crystal	symmetry	functional	remark	photon energy hν at the 1 per micron onset of direct absorption [eV]	calculated absorption onset relative to the band gap [eV]	photon energy hν at the 10 per micron onset of direct absorption [eV]	direct-transition absorption coefficient α(589 nm) [per μm]	maximum theoretical PV efficiency for a 0.5-micrometer-thick absorber (direct absorption only) [%]
tetragonal C14H18Cl2HgN2	P-4b2	r2SCAN+rVV10 shifted to the HSE06 gap	-	4.53	0.43	5.33	0.00	0.0
Tm4Si2O7S3	I41/amd	r2SCAN shifted to the HSE06 gap	4f levels left out	4.01	0.36	4.54	0.00	0.0
AmTiO3Cl	C2/m	r2SCAN shifted to the HSE06 gap	-	2.94	0.05	3.15	0.00	5.2
monoclinic MnLi2SiO4	Pc	r2SCAN+U shifted to the HSE06 gap	-	5.11	0.30	6.48	0.00	0.0